Crystal & Symmetry & Case & Method & Remark & Directionally averaged hole effective mass (harmonic mean) [m_0] \\
\hline
Pb4H6Cl10Si4 & P-1, #2 & at a pressure of 3 GPa & r²SCAN+D3(BJ) & doubtful & 0.610 \\
MnC18N5H16O4 & P-1, #2 & under uniaxial strain of +4.5% in the [001] direction, other dimensions fixed & r²SCAN+SOC & doubtful & 1.435 \\
MgSnS3 & R-3, #148 & - & r²SCAN+D3(BJ) & - & 0.811 \\
OsN3O3Br & P63mc, #186 & - & HSE06+D3 & doubtful: two programs disagree under rVV10 & 3.115 \\